Calculated properties

Task: estimate the rVV10 result for ordered SnSe₀.₂₅S₁.₇₅ (P3m1, No. 156).
Answer: energy of formation -0.47 eV/atom

Task: estimate the DFT-PBE result for ScLaO₃ (R3̄c, No. 167).
Answer: energy of formation -3.48 eV/atom

Q: What does PBE+D3(BJ) give for IrBr₃ (C2/m, No. 12)?
A: The energy of formation is -0.48 eV/atom.
Measurements on IrBr3 (C2/m) find a formation enthalpy of -177.8 kJ/mol (298.15 K).

Task: estimate the DFT-PBE result for Cd₂ZnMg₉O₁₂ (C2/m, No. 12).
Answer: energy of formation -2.29 eV/atom

Task: estimate the PET-OMAD-S (machine-learned potential) result for In₂Ga₂As₃Sb (Pmm2, No. 25).
Answer: energy of formation -0.19 eV/atom

Q: What does PET-OMat-S (machine-learned potential) give for Mg3ZnSi4N8 (P1)?
A: The energy of formation is -1.14 eV/atom.

Q: What does DFT-PBE give for ordered Ta₀.₅Nb₀.₅N (P3̄m1, No. 164)?
A: The energy of formation is -0.98 eV/atom.

Q: What does DFT (LDA) give for CsNC (Amm2, No. 38) (remark: doubtful: it includes the strain energy of another functional's geometry)?
A: The energy of formation is -0.25 eV/atom.
In the lab, CsNC (Pm-3m) shows a formation enthalpy of -27 kcal/mol, or -0.39 eV/atom (298 K).

Task: estimate the DFT-PBEsol result for ordered Al₁.₅In₀.₅S₃ (R3, No. 146).
Answer: energy of formation -0.97 eV/atom

Q: What does PBE+D3(BJ)+SOC give for InLa₃ (Fm3̄m, No. 225) (remark: doubtful: it includes the strain energy of another functional's geometry)?
A: The energy of formation is -0.17 eV/atom.

Task: estimate the DFT-r2SCAN result for W3Ti5Si6Ge2 (Pmm2).
Answer: energy of formation -0.27 eV/atom

Q: What does rVV10 give for AlInGa4N6 (Cmm2)?
A: The energy of formation is -0.16 eV/atom.

Task: estimate the LAK result for AuCo₃ (Pm3̄m, No. 221) (remark: doubtful: it includes the strain energy of another functional's geometry).
Answer: energy of formation 0.16 eV/atom

Q: What does DFT-PBE give for a sheet of TiSnSe4 (P2/m) (1 layer) (remark: doubtful: it includes the strain energy of another functional's geometry)?
A: The energy of formation is -0.67 eV/atom.

Q: What does DFT-PBEsol give for eta2-CuAl?
A: The energy of formation is -0.25 eV/atom.
When CuAl (C2/m) is measured, the formation enthalpy is -9.8 kcal/mol (298 K).

Task: estimate the PBE+D3(BJ) result for orthorhombic ZnSiN₂ (remark: doubtful: it includes the strain energy of another functional's geometry).
Answer: energy of formation -0.83 eV/atom

Task: estimate the AM05 result for ordered Zr₀.₅Ti₀.₅Si (Pmn2₁, No. 31) (remark: doubtful: it includes the strain energy of another functional's geometry).
Answer: energy of formation -0.94 eV/atom

Q: What does PET-OMAD-S (machine-learned potential) give for ordered Cd₀.₈Zn₀.₂Te (R3m, No. 160)?
A: The energy of formation is -0.37 eV/atom.

Q: What does DFT-PBEsol give for Zn₃S₂Se (R3, No. 146)?
A: The energy of formation is -0.76 eV/atom.

Q: What does PW91 give for SnSe₂ (Fd3̄m, No. 227) (remark: doubtful: it includes the strain energy of another functional's geometry)?
A: The energy of formation is -0.33 eV/atom.
Experiment gives SnSe2 (P-3m1) a formation enthalpy of -124.7 kJ/mol, or -0.4308 eV/atom (298 K).

Q: What does DFT-PBEsol give for ordered Ga₁.₅Al₀.₅O₃ (R3, No. 146)?
A: The energy of formation is -2.25 eV/atom.

Task: estimate the optB88-vdW result for ordered PtGe₀.₅Si₀.₅ (Pmma, No. 51) (remark: doubtful: it includes the strain energy of another functional's geometry).
Answer: energy of formation -0.33 eV/atom

Q: What does DFT (LDA) give for SeS5 (C2)?
A: The energy of formation is -0.07 eV/atom.

Task: estimate the DFT-PBEsol result for SrPbHf2Si6O18 (P312).
Answer: energy of formation -2.98 eV/atom